Simulation summary

formula & symmetry & theory & result \\
\hline
HfPd & Pm-3m & DFT-r2SCAN & density 13.15 g/cm³; average nearest-neighbor distance 2.859 Å; unit cell dimension a 3.301 Å; ⟨d⟩ from the Hf site to its 8 NNs 2.859 Å \\
2H-WSSe & P63mc & PBE+D3(BJ) & density 8.795 g/cm³; average nearest-neighbor distance 2.452 Å; unit cell dimension a 3.216 Å; cell parameter along the c axis 12.44 Å; ⟨d⟩ from the W site to its 6 NNs 2.472 Å \\